Task: estimate the PBEsol on HSE06 geometries result for a Cl dopant on an O site adjacent to a Ta dopant on a Zr site (Cl(O)–Ta(Zr)) in baddeleyite (zirconium(IV) oxide) (charge +1, spin 1/2, on the O site with 3 Zr at a mean 2.09 Å, about C1 symmetry, nucleus: Zr with 7 O at 2.04 to 2.25 Å, 3.34 Å from the atom with the most spin) (remark: hardly checked against measurements for such a metal; the isotropic part lacks core polarization).
Answer: Zr-91 spin-dipolar hyperfine constant A_dip (A∥ = A_iso + 2A_dip) 0.57 MHz